Computed values

Al3Ru2 (I4/mmm, tetragonal), vacancy-mediated Sc diffusion, on the Al sublattice, in a pair with one Al vacancy / RPBE on r²SCAN geometries (remark: the same calculation in r2SCAN missed its lab check; an upper bound) / Ea for diffusion at constant cv 1.06 eV